Task: estimate the r2SCAN+rVV10 result for Na2Pb(OH)6 [R-3].
Answer: cell volume per atom 9.6 Å3/atom

Q: What does r2SCAN+rVV10 give for the (20-1) surface of Mg2MnN2 [C2/m]?
A: The γ_surf is 1.08 J m-2.

Task: estimate the the study of adsorption in HSE06+D4 (starting from r2SCAN+rVV10's structures) result for the (110) surface of ZB indium(III) phosphide.
Answer: O adsorption energy (HSE06+D4) 1.04 eV, S adsorption energy (HSE06+D4) 0.09 eV and difference in adsorption energies ΔE_ads(O) − ΔE_ads(S) from D4-corrected HSE06 0.95 eV

Q: What does DFT-r2SCAN give for TiMoBC [Cmcm]?
A: The E_form is -0.77 eV atom⁻¹.